At the r2SCAN+rVV10 with HSE06 band edges level, rhombohedral LaAlO3(10-14) contacted by ScRh3(110) (remark: this method failed a lab check: a barrier's change between two metals on one substrate) shows an electron barrier height of 1.62 eV and a hole barrier height of 3.63 eV.
At the DFT-r2SCAN level, the Y5Si3–Si(111) interface, with interfacial P shows a specific interface energy γ_i of -0.28 J m⁻².
According to r2SCAN+rVV10, Pm-3m HfRu(111) on Pnma ZrPtGe(001) has a work per unit area to separate the interface into two free surfaces of 4.25 J m⁻², a shortest nearest-neighbour distance across the interface of 2.49 Å and a contact potential across the interface of -0.34 eV.
At the r2SCAN+rVV10 with HSE06 band edges level, ML WSSe (Se side down) on a Nb2CS2 electrode (remark: this method failed a lab check: a barrier's change between two contacts, against spectra) shows an electron barrier height of 1.942 eV and a hole barrier height of -0.012 eV.
At the DFT-r2SCAN level, largely disordered Sc3W on amorphous ZrO2 (remark: a learned potential made the glass; this method failed its lab check) shows a gate electrode EWF of 3.453 eV.
At the r2SCAN+rVV10 level, P4/mmm MnPt(001) on Pnma Sb2Se3(100) (remark: this method failed a lab check: work of separation) shows a work per unit area to separate the interface into two free surfaces of 1.63 J m⁻².
According to r2SCAN+rVV10, a film of Bi2In4S9(100) on BaTe3(001) has a work per unit area to separate the interface into two free surfaces of 0.34 J m⁻², a shortest nearest-neighbour distance across the interface of 2.43 Å and an interface dipole of 0.20 eV.
At the r2SCAN+rVV10 level, Fe(110) on BaWO4(001) (scheelite structure) shows an interlayer distance at the interface of 1.51 Å.
At the r2SCAN+rVV10 with HSE06 band edges level, BaMoO4(001) on top of Bi2GeO5(100) shows a valence band lineup (BaMoO4 measured from Bi2GeO5) of -0.65 eV.
At the r2SCAN+rVV10 level, a film of TiSi(210) on LiOH(001) (remark: this method failed a lab check: work of separation) shows a work per unit area to separate the interface into two free surfaces of 0.46 J m⁻².
At the HSE06 + spin-orbit coupling level, the junction between AlxGa1−xAs (x = 0.125) and In0.25Al0.75As0.75P0.25, coherently strained to (001)-oriented GaAs shows a conduction band lineup (In0.25Al0.75As0.75P0.25 measured from Al0.125Ga0.875As) of 0.074 eV, a valence band lineup (Al0.125Ga0.875As measured from In0.25Al0.75As0.75P0.25) of 0.395 eV, a calculated band gap of Al0.125Ga0.875As of 1.439 eV and a calculated band gap of In0.25Al0.75As0.75P0.25 of 1.907 eV.
At the r2SCAN+rVV10 level, P213 CoSi(111) on Pm-3m LaPd3(111) shows a work per unit area to separate the interface into two free surfaces of 3.71 J m⁻², a shortest nearest-neighbour distance across the interface of 2.42 Å and a contact potential across the interface of 1.48 eV.